First-principles data

SiSe₂ in P2₁/c, point defect Bi_Se (site 2 of 4), 1 of 16 replaced / HISS (remark: doubtful) / calculated widest band gap in the vicinity of the Fermi level: 1.362 eV [experiment: undoped SiSe2 (phase not stated): band gap = 2.4 eV]
(100)-oriented CoTi₄ surface in I4/m, t_film = 14.0 Å / DFT (PBEsol) / DOS within ~0.2 eV of EF: 1.338 states/eV per atom
AgPd₂Y₄ in R3̄m / r2SCAN meta-GGA / lattice parameter along the a axis: 4.976 Å / c-axis lattice parameter: 24.12 Å
PdCu4Sb in F-43m, neutral Pd-on-Sb antisite, 24-atom cell / r2SCAN+SOC / DOS within ~0.4 eV of EF: 0.397 states/eV per atom